Simulation summary

Task: estimate the DD-r2SCANH with spin-orbit coupling result for ilmenite AgSbO3 [R-3].
Answer: DD-r²SCANH direct–fundamental gap difference E$_g$,dir − E$_g$ 0.02 eV